{"compound": "a Ge dangling bond (backed by three Ge) near the interface of GeO2 on Ge(001)", "system": "0.9 Å into the Ge from interface 1, total charge 0, reaction: among the atoms of Ge• + NH3, a step that breaks Ge-Ge and N-H and forms Ge-H and Ge-N", "method": "RPBE + transition-state theory with a kT/h prefactor", "remark": "one path at one site in one model; a more direct path may be much lower; may include a change elsewhere in the stack; more than one step, with one saddle converged; not checked against measurements", "log10 of the zero-point-corrected forward rate per second (at 125 °C)": -16.7, "log10 of the zero-point-corrected forward rate per second (at 400 °C)": -4.4}
{"compound": "Ge_2Si≡Ge• centre near the interface of SiO2 on relaxed Si0.25Ge0.75(001)", "system": "0.5 Å into the Si0.25Ge0.75 from interface 2, total charge 0, reaction: Ge-H + H2O → Ge-OH + H2", "method": "r2SCAN+rVV10 + transition-state theory with a kT/h prefactor", "remark": "one path at one site in one model; not checked against measurements", "log10 of the zero-point-corrected forward rate per second (at 125 °C)": -11.2, "log10 of the zero-point-corrected forward rate per second (at 400 °C)": -1.1}